Simulation summary

| Formula | Case | Theory | Remark | Result |
|---|---|---|---|---|
| amorphous InGaZnO4 | Ga atom (neighbours O at 1.90, 1.91 and 2.01 Å; nearest metal Ga at 2.71 Å; 3.34 Å from the defect) with the most spin in its sphere at an O vacancy (charge +1; the missing O was bonded to 2 Ga and 1 Zn; nearest metals Ga at 1.1 Å, Zn at 2.1 Å, Ga at 2.8 Å, Ga at 3.0 Å and Ga at 3.2 Å) | LAK on r²SCAN geometries | a learned potential made the glass; this form is never the stable one in HSE06 | net s spin on the atom (in its PAW sphere) 0.234 electrons; net p spin on the atom (in its PAW sphere) 0.128 electrons; net d spin on the atom (in its PAW sphere) -0.008 electrons |
| NH3* + I* -> NH2* + HI* step on the Si-terminated tetragonal MoSi2(112) slab | - | rev-vdW-DF2 | this method missed its lab check; a lower minimum lies just before the saddle | activation barrier from the separately adsorbed reactants 1.25 eV |
| bare Cu(111) slab | tetrakis(dimethylamido)zirconium adsorbed, lateral cell area 0.88 nm², under 10 Pa of gas | transition-state theory on optB88-vdW//r²SCAN+rVV10 | not checked against measurements; crowded by its periodic images | log10 of the equilibrium fractional coverage by the intact molecule, ignoring reactions (250 °C) -3.0 |
| ZrCp(NMe2)3 adsorbed on bare α-Al2O3(0001) | adsorbed without dissociation, 0.73/nm² | rev-vdW-DF2//r²SCAN+rVV10 | not checked against measurements; partly dissociated, with a bond stretched by over 18%; at best metastable, as a reacted form is lower in r2SCAN+rVV10 | adsorption energy (negative if bound) -3.78 eV |
| TiNiSi-type LaPdSn | structure optimized with r2SCAN, axes chosen so that c > a > b | PBEsol + Boltzmann transport with a constant mean free path | the same calculation in r2SCAN missed its lab check | ordinary weak-field Hall coefficient at 295 K (negative if electron-like) (field along a) 4.33 ×10⁻¹⁰ m³/C; ordinary weak-field Hall coefficient at 295 K (negative if electron-like) (field along b) -3.47 ×10⁻¹⁰ m³/C; ordinary weak-field Hall coefficient at 295 K (negative if electron-like) (field along c) 3.07 ×10⁻¹⁰ m³/C; ordinary weak-field Hall coefficient at 295 K (negative if electron-like) (averaged over directions) 1.31 ×10⁻¹⁰ m³/C |
| N dangling bond (backed by three Ga) with added H near the interface of SiO2 on GaN(1-100) | in the GaN, 1.0 Å away from interface 1 | HISS | one site in one model; a lower structure may be missing; not checked against measurements | binding energy (positive if bound) relative to a free H atom (charge 0 before and after) 4.98 eV; binding energy (positive if bound) relative to a free H atom (Fermi level at the VBM of GaN) 4.98 eV; binding energy (positive if bound) relative to a free H atom (Fermi level at mid-gap of GaN) 4.85 eV; binding energy (positive if bound) relative to a free H atom (Fermi level at the CBM of GaN) 2.83 eV |
| gaseous Ni(C2H5)I(CO)3 | - | ωB97X-D3(BJ) | - | dipole moment 4.51 D |
| baddeleyite-type HfO2 | S_O defect, charge 0, at a 3-fold site of O, C1 symmetry, atom: the defect's S, with 3 Hf and 5 O as neighbours | DFT (r2SCAN) | - | single-atom (Einstein) wavenumber (stiffest axis, with all other atoms held) 522 cm-1; single-atom (Einstein) wavenumber (middle axis, with all other atoms held) 330 cm-1; single-atom (Einstein) wavenumber (softest axis, with all other atoms held) 234 cm-1 |